DFT (PBE) predicts that a phosphorus atom occupying a sulfur lattice site (PS) in MgPbSSe (space group R3m, no. 160) (1 in every 7 substituted) has a lattice parameter a of 4.033 Å, a unit-cell edge length c of 20.22 Å, a mean dopant–neighbour distance over the 3 closest atoms of 2.734 Å and a volumetric strain based on volume per atom of -0.496 %.